DFT results

compound	functional	remark	dissociation energy at 0 K [eV]
unimolecular gas-phase decomposition of Si(SiH3)3 to Si(SiH3)2 + SiH3	CCSD(T)//ωB97X-D3(BJ)	not checked against measurements	2.64